Task: estimate the DFT (PBEsol) result for platinum ditelluride (Pa-3, No. 205).
Answer: compression modulus 107 GPa

Task: estimate the GFN1-xTB (tight binding) result for As2Ga3P (I-4m2, No. 119).
Answer: compression modulus 60 GPa

Q: What does PET-OMat-S (machine-learned potential) give for BrCl2INiRb2 (Amm2, No. 38)?
A: The compression modulus is 10 GPa.

Task: estimate the DFT (PBEsol) result for MnNiPt6 (P4/mmm, No. 123).
Answer: compression modulus 257 GPa

Task: estimate the SevenNet-l3i5 (machine-learned potential) result for manganese carbodiimide (P-6m2, No. 187).
Answer: compression modulus 64 GPa

Task: estimate the PET-OMat-S (machine-learned potential) result for AuNi4In (Cmmm).
Answer: compression modulus 158 GPa

Q: What does SevenNet-0 (machine-learned potential) give for CGe7 (Pm, No. 6) (remark: doubtful: it relaxed to a cell whose proportions differ from the given one's by over 8%)?
A: The compression modulus is 57 GPa.

Q: What does DFT (PBEsol) give for Ba4W2SO7 (C2/m)?
A: The compression modulus is 118 GPa.

Task: estimate the DFT (PBEsol) result for Cu4AgAl5 (P4/mmm).
Answer: compression modulus 120 GPa

Task: estimate the DFT (PBEsol) result for Bi2Cu2In3 (C2/m, No. 12).
Answer: compression modulus 63 GPa

Q: What does PET-OMAD-S (machine-learned potential) give for AsCdGeP (Pc, No. 7)?
A: The compression modulus is 65 GPa.

Task: estimate the DFT (PBEsol) result for dititanium oxide (P42/mnm, No. 136) (constrained to the Zr2O lattice).
Answer: compression modulus 34 GPa